First-principles data

At the r2SCAN meta-GGA level, Al7GaP3As4Sb [#6] shows an E_form of -0.58 eV atom⁻¹.

At the HSE06+D3(BJ) level, Hf2NbSe6 [R-3] shows an E_form of -1.27 eV atom⁻¹.

According to r²SCAN+SOC, GaAl3P2Sb2 [#160] has an E_form of -0.37 eV atom⁻¹.

At the r2SCAN meta-GGA level, Ti2NbMoAl4 [#47] shows an E_form of -0.38 eV atom⁻¹.

At the r2SCAN meta-GGA level, SrIrNiB2 [#119] shows an E_form of -0.48 eV atom⁻¹.

At the OFR2 level, B2 VRu [Pm-3m] shows an E_form of -0.24 eV atom⁻¹.

At the HSE06 hybrid DFT level, YAg4Ga [#216] (remark: doubtful: it includes the strain energy of another functional's geometry) shows an E_form of -0.18 eV atom⁻¹.

According to GGA-PBEsol, TiNiPt5 [#123] has an E_form of -0.30 eV atom⁻¹.

According to PET-OMat-S (machine-learned potential), MgYCu2 [#123] has an E_form of -0.14 eV atom⁻¹.

At the r2SCAN meta-GGA level, Na6OTe2 [#164] shows an E_form of -1.18 eV atom⁻¹.

At the LAK level, Li2GeSeTe [P21/m] (remark: doubtful: it includes the strain energy of another functional's geometry) shows an E_form of -0.74 eV atom⁻¹.

According to PET-MAD-S 1.6 (machine-learned potential), Mg2YPd3 [#123] has an E_form of -0.76 eV atom⁻¹.

According to rSCAN, NiPtH6 [#148] (remark: doubtful: it includes the strain energy of another functional's geometry) has an E_form of 0.09 eV atom⁻¹.

According to PET-MAD-S 1.6 (machine-learned potential), Ti3MoAl2 [P4/mmm] has an E_form of -0.36 eV atom⁻¹.

At the rVV10 level, Sc2H2IBr3 [#156] shows an E_form of -1.46 eV atom⁻¹.

At the DFT-LDA level, PdAuIn2 [P-3m1] (remark: doubtful: it includes the strain energy of another functional's geometry) shows an E_form of -0.36 eV atom⁻¹.